Calculated properties

crystal; symmetry; system; functional; remark; result
low-density amorphous InGaZnO4 (4.75 g/cm³); -; "Ga atom (bonded to 4 O; 2.59 Å from the defect) at interstitial H (charge -1; as a hydroxyl; nearest metals Ga at 2.6 Å, In at 2.9 Å, In at 3.0 Å, Ga at 3.8 Å and Zn at 3.8 Å)"; r²SCAN; "not checked against measurements; a learned potential made the glass; metals trap two of the electrons, and in HSE06 such forms are almost never as stable as charge +1; without the cell's charged background, about 0.2 eV higher per unit of positive charge; with the core hole its sign may differ"; "initial-state Ga 1s core-level binding energy shift relative to the Ga average in the defect-free film 0.55 eV; initial-state Ga 1s core-level binding energy shift relative to the same atom in the defect-free structure -0.11 eV"
alpha-quartz SiO2; -; carbon-tin pair (C_Si–Sn_Si), charge +1, spin 1/2, about C1 symmetry, nucleus: Sn with 4 O at 1.88 to 1.99 Å, part of the defect, 3.41 Å from the atom with the most spin; DD-PBE0 on HSE06 geometries; the isotropic part lacks core polarization; "a_iso(¹¹⁹Sn) -1.54 MHz; axial hyperfine parameter b(¹¹⁹Sn) in A∥ = a + 2b -0.69 MHz"
clean Ru(0001) surface; -; "reaction [C6H5N]H* + Ru(EtCp)(dmpd) → [C6H5N]Ru(EtCp)* + Hdmpd (Ru(EtCp)(dmpd) = (2,4-dimethylpentadienyl)(ethylcyclopentadienyl)ruthenium) at a full inhibitor layer of aniline (bound by aniline → C6H6N* + ½ H2; 1.9 per nm²), 1.57 nm² surface unit cell"; rev-vdW-DF2//r2SCAN+rVV10; not checked against measurements; "energy of the transition state with respect to the separated reactants 1.18 eV; transition-state energy relative to the adsorbed state 2.08 eV; ΔEr for forming the adsorbed products from the non-interacting reactants 0.67 eV; reaction energy from the separated reactants to the separated products -0.87 eV"
P-doped amorphous SiO2 (PSG) with eight Si atoms for every P atom (simulation cell Si32P4O74); -; one N2 molecule; PBE0-D3(BJ) on r2SCAN+rVV10 geometries; "not checked against measurements; the glass is a bond-switching model"; "energy barrier for permeation from the gas phase to the highest saddle point on the most favourable path through the glass, median across 5 simulation cells 0.85 eV; median diffusion activation energy ED (5 cells, maximum along the most favourable pathway through the glass, measured from the most stable site) 1.13 eV"
clean Si(001)-2×1 with +3.0% in-plane biaxial strain; -; reaction AsH3(g) → AsH2* + H* (dissociative adsorption) at the two atoms of one dimer (bare Si and bare Si), surface cell area 2.51 nm²; r2SCAN+rVV10; this method missed its lab check on barriers; "forward reaction barrier from the adsorbed state 0.53 eV; ETS − E(separated reactants) -0.47 eV; reverse barrier height Eb,rev 2.12 eV"
amorphous HfO2 with 6.7 OH per nm²; -; "reaction Ru(tmm)(CO)3 → Ru(tmm)(CO)2* + CO (Ru(tmm)(CO)3 = tricarbonyl(trimethylenemethane)ruthenium) at a full inhibitor layer of aniline (bound by aniline + OH* → C6H6N* + H2O; 4.2 per nm²), less one molecule per cell,, 1.19 nm² cell"; ωB97M-V//r2SCAN+rVV10; "not checked against measurements; one patch of a glass that a learned potential made"; reaction energy from the separated reactants to the separated products 1.23 eV
H-covered W(110) at a coverage of 10.6 H atoms/nm², starting from the clean surface; -; removal of one surface atom as W(g), surface unit cell of 0.85 nm²; RPBE//r2SCAN+rVV10; "not checked against measurements; an upper bound"; energy required for removal at the least strongly held site found, any ligands being taken from the surface 8.93 eV
beta-MoSi2; P6_222; substitutional selenium impurity at the silicon site; r2SCAN with HSE06 band edges; "an unsure finite-size correction; a charge may not be stable; such peaks were too low in GaN; this method missed its lab check on levels"; peak emission energy Eem for electron capture at charge +2 (if radiative) 0.21 eV